Calculated properties

compound	symmetry	case	functional	remark	result
Ba2SnSbP	P21/m	holes	r2SCAN with spin–orbit coupling	The undoped crystal's own electrons and holes change the coefficient by 10 μV/K or more up to 10¹⁹ per cm³ at 300 K, up to 10²⁰ at 600 K and up to 10²⁰ at 900 K, and the second set's often at heavier doping and lower temperature too. Those values, of which some even have their sign reversed, hang on the gap, and on giving electrons and holes the same relaxation time. r2SCAN usually makes a gap too narrow. HSE06 gives these bands a gap of 0.23 eV	thermopower at 900 K for a doping level of 1e+18 cm⁻³ -84 μV K⁻¹; thermopower at 900 K for a doping level of 1e+19 cm⁻³ -68 μV K⁻¹; thermopower at 900 K for a doping level of 1e+20 cm⁻³ 90 μV K⁻¹; thermopower at 900 K for a doping level of 1e+21 cm⁻³ 55 μV K⁻¹
BiAgBaTe$_{3}$	P2$_{1}$/m	p-type carriers	r2SCAN with spin–orbit coupling	The undoped crystal's own electrons and holes change the coefficient by 10 μV/K or more up to 10¹⁸ per cm³ at 300 K, up to 10¹⁹ at 600 K and up to 10²⁰ at 900 K, and the second set's often at heavier doping and lower temperature too. Those values, of which some even have their sign reversed, hang on the gap, and on giving electrons and holes the same relaxation time. r2SCAN usually makes a gap too narrow. HSE06 gives these bands a gap of 0.54 eV	thermopower at 900 K for a doping level of 1e+18 cm⁻³ -113 μV K⁻¹; thermopower at 900 K for a doping level of 1e+19 cm⁻³ -75 μV K⁻¹; thermopower at 900 K for a doping level of 1e+20 cm⁻³ 167 μV K⁻¹; thermopower at 900 K for a doping level of 1e+21 cm⁻³ 55 μV K⁻¹
SrInF5	C2/c	electrons	r2SCAN with spin–orbit coupling	-	thermopower at 900 K for a doping level of 1e+18 cm⁻³ -578 μV K⁻¹; thermopower at 900 K for a doping level of 1e+19 cm⁻³ -380 μV K⁻¹; thermopower at 900 K for a doping level of 1e+20 cm⁻³ -192 μV K⁻¹; thermopower at 900 K for a doping level of 1e+21 cm⁻³ -60 μV K⁻¹
CsLiSO$_{3}$·2H$_{2}$O	Cm	p-type carriers	HSE06 with spin–orbit coupling	-	thermopower at 900 K for a doping level of 1e+18 cm⁻³ 806 μV K⁻¹; thermopower at 900 K for a doping level of 1e+19 cm⁻³ 607 μV K⁻¹; thermopower at 900 K for a doping level of 1e+20 cm⁻³ 408 μV K⁻¹; thermopower at 900 K for a doping level of 1e+21 cm⁻³ 206 μV K⁻¹
PbAgEr	P$\bar{6}$2m	p-type carriers	r2SCAN with spin–orbit coupling	The undoped crystal's own electrons and holes change the coefficient by 10 μV/K or more up to 10²⁰ per cm³ at 300 K, up to 10²¹ at 600 K and up to 10²¹ at 900 K, and the second set's often at heavier doping and lower temperature too. Those values, of which some even have their sign reversed, hang on the overlap, and on giving electrons and holes the same relaxation time. r2SCAN can close a real gap. In the DFT code and without spin-orbit coupling, HSE06 gives these bands no gap	thermopower at 900 K for a doping level of 1e+18 cm⁻³ -4 μV K⁻¹; thermopower at 900 K for a doping level of 1e+19 cm⁻³ -3 μV K⁻¹; thermopower at 900 K for a doping level of 1e+20 cm⁻³ 2 μV K⁻¹; thermopower at 900 K for a doping level of 1e+21 cm⁻³ 47 μV K⁻¹
BaAg2TiS4	I222	holes	r2SCAN with spin–orbit coupling	The undoped crystal's own electrons and holes change the coefficient by 10 μV/K or more up to 10¹⁸ per cm³ at 600 K and up to 10¹⁹ at 900 K, and the second set's often at heavier doping and lower temperature too. Those values hang on the gap, and on giving electrons and holes the same relaxation time. r2SCAN usually makes a gap too narrow. HSE06 gives these bands a gap of 1.25 eV	thermopower at 900 K for a doping level of 1e+18 cm⁻³ 284 μV K⁻¹; thermopower at 900 K for a doping level of 1e+19 cm⁻³ 308 μV K⁻¹; thermopower at 900 K for a doping level of 1e+20 cm⁻³ 151 μV K⁻¹
SnSrSeS	Pmm2	CB electrons	HSE06 with spin–orbit coupling	-	thermopower at 900 K for a doping level of 1e+18 cm⁻³ -93 μV K⁻¹; thermopower at 900 K for a doping level of 1e+19 cm⁻³ -276 μV K⁻¹; thermopower at 900 K for a doping level of 1e+20 cm⁻³ -132 μV K⁻¹
YGaI	P-3m1	electrons	HSE06 with spin–orbit coupling	-	thermopower at 900 K for a doping level of 1e+18 cm⁻³ -86 μV K⁻¹; thermopower at 900 K for a doping level of 1e+19 cm⁻³ -86 μV K⁻¹; thermopower at 900 K for a doping level of 1e+20 cm⁻³ -89 μV K⁻¹; thermopower at 900 K for a doping level of 1e+21 cm⁻³ -69 μV K⁻¹